{"compound": "InAl2B2As5", "space_group": "R3m", "system": "+1.12% shear strain between [11-20] and [0001]", "method": "r2SCAN", "avg. NN distance rNN [Å]": 2.260, "shortest As nearest-neighbour distance [Å]": 2.074, "maximum distance from As to its first-shell neighbors [Å]": 2.528}
{"compound": "MnGa2S4", "space_group": "I-4", "method": "HSE06", "remark": "doubtful: two programs disagree under PBEsol", "avg. NN distance rNN [Å]": 2.309, "shortest Ga nearest-neighbour distance [Å]": 2.285, "maximum distance from Ga to its first-shell neighbors [Å]": 2.291}
{"compound": "SnPtS2TeSe", "space_group": "C2/m", "system": "+2.4% uniaxial strain along [010], other dimensions held", "method": "r2SCAN+D3(BJ)", "avg. NN distance rNN [Å]": 2.509, "shortest S nearest-neighbour distance [Å]": 2.401, "maximum distance from S to its first-shell neighbors [Å]": 2.647}
{"compound": "delta-Al3Ni2", "space_group": "P-3m1, no. 164", "system": "shear strain of +0.75% between the [0001] and [11-20] directions", "method": "r2SCAN", "avg. NN distance rNN [Å]": 2.418, "shortest Ni nearest-neighbour distance [Å]": 2.416, "maximum distance from Ni to its first-shell neighbors [Å]": 2.720}